DFT results

r²SCAN+rVV10 shifted to the HSE06 gap gives triclinic C16H18CuO10 (P-1, triclinic) an index of refraction at 589 nm approximately perpendicular to the bc-plane of 1.52, a refractive index n for 589 nm light polarised at 17° to the c axis of 1.79 and a refractive index for 589 nm light polarised at an angle of 38° to the b-axis of 1.98.
r²SCAN+U+rVV10 shifted to the HSE06 gap gives triclinic KSn2VF8 (P-1, triclinic) a refractive index for 589 nm light polarised at an angle of 36° to the b-axis of 1.66, a refractive index at 589 nm for light polarized at 36° to a of 1.66 and a refractive index n for 589 nm light polarised at 13° to the c axis of 1.81.
r²SCAN+U shifted to the HSE06 gap gives monoclinic NaMn(AsO4)(CO3) (P2_1, monoclinic) a refractive index at 589 nm for light polarized at 13° to a of 1.80, a b-axis refractive index at 589 nm of 1.81 and a refractive index n for 589 nm light polarised at 14° to the c axis of 2.05.
r²SCAN+rVV10 shifted to the HSE06 gap predicts that monoclinic MgF2·2H2O (C2/m, monoclinic) has a refractive index n for 589 nm light polarised at 30° to the c axis of 1.39, a b-axis refractive index at 589 nm of 1.44 and a refractive index at 589 nm for light polarized at 42° to a of 1.46.
r²SCAN+rVV10 shifted to the HSE06 gap predicts that orthorhombic Cs2ZnSiS4 (Fddd, orthorhombic) has a refractive index for 589 nm light polarised parallel to the a-axis of 2.08, a b-axis refractive index at 589 nm of 1.97 and a refractive index at 589 nm for light polarized along c of 1.97.
r²SCAN+rVV10 shifted to the HSE06 gap predicts that monoclinic NaAsSe3 (P2_1, monoclinic) has a refractive index n for 589 nm light polarised at 20° to the c axis of 2.97, a refractive index at 589 nm for light polarized at 23° to a of 3.62 and a b-axis refractive index at 589 nm of 3.29.
r²SCAN+U shifted to the HSE06 gap predicts that triclinic Ag7CoF12 (P-1, triclinic) has a refractive index n for 589 nm light polarised at 13° to the c axis of 0.68, a refractive index for 589 nm light polarised at an angle of 33° to the b-axis of 1.12 and a refractive index at 589 nm for light polarized at 10° to a of 1.68.
r²SCAN shifted to the HSE06 gap gives monoclinic CaY2PdO6 (P2_1/c, monoclinic) a refractive index along c* at a wavelength of 589 nm of 2.24, a refractive index for 589 nm light polarised parallel to the a-axis of 2.25 and a b-axis refractive index at 589 nm of 2.28.
r²SCAN shifted to the HSE06 gap predicts that monoclinic La4FeOS6 (Cm, monoclinic) has a refractive index at 589 nm for light polarized at 15° to a of 2.57, a b-axis refractive index at 589 nm of 2.58 and a refractive index n for 589 nm light polarised at 14° to the c axis of 2.75.
r²SCAN+rVV10 shifted to the HSE06 gap predicts that triclinic RbLi2OsCl8 (P-1, triclinic) has a refractive index n for 589 nm light polarised at 37° to the c axis of 1.82, a refractive index for 589 nm light polarised at an angle of 36° to the b-axis of 2.25 and a refractive index at 589 nm for light polarized at 53° to a of 2.87.
r²SCAN+rVV10 shifted to the HSE06 gap gives tetragonal Rb10O3Br4 (I4/mmm, tetragonal) a n_⊥c (λ = 589 nm) of 1.67 and a refractive index at 589 nm for light polarized along c of 1.72.
r²SCAN+rVV10 shifted to the HSE06 gap predicts that tetragonal Cs2YbBr4 (I4/mmm, tetragonal) has a n_⊥c (λ = 589 nm) of 1.72 and a refractive index at 589 nm for light polarized along c of 1.70.
r²SCAN shifted to the HSE06 gap predicts that monoclinic CaCuScSe3 (P2_1/m, monoclinic) has a refractive index at 589 nm for light polarized at 31° to a of 2.91, a b-axis refractive index at 589 nm of 3.07 and a refractive index n for 589 nm light polarised at 45° to the c axis of 3.18.
r²SCAN shifted to the HSE06 gap gives monoclinic Gd2WO6 a b-axis refractive index at 589 nm of 2.10, a refractive index at 589 nm for light polarized nearly perpendicular to the ab plane of 2.14 and a refractive index at 589 nm for light polarized at 7° to a of 2.19.
r²SCAN shifted to the HSE06 gap with spin–orbit coupling gives trigonal Rb3ICl2 (P-3m1, trigonal) a n_⊥c (λ = 589 nm) of 1.64 and a refractive index at 589 nm for light polarized along c of 1.65.
r²SCAN+rVV10 shifted to the HSE06 gap gives monoclinic TaNb3Se8 (Pm, monoclinic) a refractive index along c* at a wavelength of 589 nm of 2.81, a refractive index for 589 nm light polarised parallel to the a-axis of 3.00 and a b-axis refractive index at 589 nm of 3.40.
r²SCAN shifted to the HSE06 gap gives orthorhombic RbTaMoO6 (Imma, orthorhombic) a refractive index for 589 nm light polarised parallel to the a-axis of 2.40, a b-axis refractive index at 589 nm of 2.34 and a refractive index at 589 nm for light polarized along c of 2.37.
r²SCAN shifted to the HSE06 gap predicts that PdF2 (P3121) has a n_⊥c (λ = 589 nm) of 1.97 and a refractive index at 589 nm for light polarized along c of 2.23.
r²SCAN+rVV10 shifted to the HSE06 gap predicts that Cs2N2S (C2/c) has a refractive index at 589 nm for light polarized at 8° to a of 2.60, a b-axis refractive index at 589 nm of 2.61 and a refractive index at 589 nm for light polarized nearly perpendicular to the ab plane of 2.70.
r²SCAN+rVV10 shifted to the HSE06 gap predicts that orthorhombic SrAu2GeS4 (I222, orthorhombic) has a refractive index for 589 nm light polarised parallel to the a-axis of 2.82, a b-axis refractive index at 589 nm of 2.64 and a refractive index at 589 nm for light polarized along c of 2.77.
r²SCAN shifted to the HSE06 gap gives hexagonal CsAcO2 (P6_3/mmc, hexagonal) a n_⊥c (λ = 589 nm) of 1.95 and a refractive index at 589 nm for light polarized along c of 1.91.
r²SCAN shifted to the HSE06 gap predicts that monoclinic AlTa(PO4)2(SO4) (Cc, monoclinic) has a refractive index n for 589 nm light polarised at 4° to the c axis of 1.67, a b-axis refractive index at 589 nm of 1.69 and an index of refraction at 589 nm approximately perpendicular to the bc-plane of 1.71.
r²SCAN shifted to the HSE06 gap predicts that rhombohedral CaBi2ZrO6 (R3, rhombohedral) has a n_⊥c (λ = 589 nm) of 2.32 and a refractive index at 589 nm for light polarized along c of 2.26.
r²SCAN shifted to the HSE06 gap predicts that tetragonal KHgAsO4 (I-4, tetragonal) has a n_⊥c (λ = 589 nm) of 1.77 and a refractive index at 589 nm for light polarized along c of 1.72.
r²SCAN+rVV10 shifted to the HSE06 gap predicts that AuN2Te (P-1) has a refractive index n for 589 nm light polarised at 25° to the c axis of 2.26, an index of refraction at 589 nm approximately perpendicular to the bc-plane of 4.26 and a refractive index for 589 nm light polarised at an angle of 33° to the b-axis of 3.06.
r²SCAN+rVV10 shifted to the HSE06 gap gives HgCdS2 (R-3m) a n_⊥c (λ = 589 nm) of 2.37 and a refractive index at 589 nm for light polarized along c of 3.16.
r²SCAN shifted to the HSE06 gap predicts that trigonal LaPtAlO6 (P312, trigonal) has a n_⊥c (λ = 589 nm) of 1.99 and a refractive index at 589 nm for light polarized along c of 1.94.
r²SCAN+U+rVV10 shifted to the HSE06 gap gives monoclinic RbTiI3 (C2/m, monoclinic) a refractive index at 589 nm for light polarized at 18° to a of 2.02, a refractive index for 589 nm light polarised at an angle of 8° to the b-axis of 2.03 and a refractive index n for 589 nm light polarised at 6° to the c axis of 2.17.
r²SCAN shifted to the HSE06 gap gives monoclinic Li2Sn(OH)6 (P2_1/c, monoclinic) a b-axis refractive index at 589 nm of 1.60, a refractive index along c* at a wavelength of 589 nm of 1.60 and a refractive index for 589 nm light polarised parallel to the a-axis of 1.62.
r²SCAN+rVV10 shifted to the HSE06 gap predicts that monoclinic K2AgU2Se6 (C2/m, monoclinic) has a refractive index at 589 nm for light polarized nearly perpendicular to the ab plane of 2.51, a refractive index for 589 nm light polarised at an angle of 5° to the b-axis of 2.72 and a refractive index at 589 nm for light polarized at 8° to a of 2.74.
r²SCAN+rVV10 shifted to the HSE06 gap gives orthorhombic KZnPuSe3 (Cmcm, orthorhombic) a refractive index for 589 nm light polarised parallel to the a-axis of 2.56, a b-axis refractive index at 589 nm of 2.25 and a refractive index at 589 nm for light polarized along c of 2.46.
r²SCAN+rVV10 shifted to the HSE06 gap gives monoclinic Cs2PbCeSe4 (P2/m, monoclinic) a refractive index for 589 nm light polarised parallel to the a-axis of 2.57, a refractive index along c* at a wavelength of 589 nm of 2.59 and a b-axis refractive index at 589 nm of 2.84.